Calculated properties

Within HSE06, the AmI2 (001) surface in P2_1/c (15.2 Å film) is found to have a valence band maximum below the vacuum level of 4.6 eV.

the InAl3As3Sb (010) surface in Cm (6.3 Å film) was studied in mBEEF, where its valence band maximum below the vacuum level equals 5.6 eV.

Within HISS, the YHOSe (010) surface in P2_1/m (13.8 Å film) is found to have a valence band maximum below the vacuum level of 5.6 eV.

Within r²SCAN, the Rb2LiIrH6 (11-20) surface in P-3m1 (5.9 Å film) is found to have a valence band maximum below the vacuum level of 4.0 eV.

Within LDA, the perovskite CaPbO3 (100) surface (5.9 Å film) is found to have a valence band maximum below the vacuum level of 5.8 eV.

the Ge5Si (100) surface in P2_1 (11.8 Å film, hydrogen-capped) was studied in HSE12, where its valence band maximum below the vacuum level equals 5.3 eV.

Within r2SCAN+D4, a sheet of 12H-CdI2 in P-3m1 (2 layers) is found to have a valence band maximum below the vacuum level of 6.7 eV.

Within r²SCAN, the YAlCO (11-20) surface in P6_3mc (8.6 Å film) is found to have a valence band maximum below the vacuum level of 3.4 eV.

Within HSE06, the V2Ti2O7 (010) surface in C2/m (4.3 Å film) is found to have a valence band maximum below the vacuum level of 5.6 eV.

Within r²SCAN, the In2AlSb3 (010) surface in Imm2 (20.3 Å film) is found to have a valence band maximum below the vacuum level of 4.8 eV.

A 2D slab of GeO in Pmn2_1 (1 layer) was studied in HISS, where its valence band maximum below the vacuum level equals 6.8 eV.

Within r2SCAN+D3(BJ)-ATM, the SrScAgSSe2 (110) surface in Cmcm (7.7 Å film) is found to have a valence band maximum below the vacuum level of 5.0 eV.